{"formula": "Ca2La2MgTi3O12", "sg": "P1, No. 1", "xc": "r2SCAN", "mean atomic volume [Å3/atom]": 11.7}
{"formula": "AgPS", "sg": "Pnma, No. 62", "xc": "r2SCAN+rVV10", "G [GPa]": 17, "Young modulus [GPa]": 46}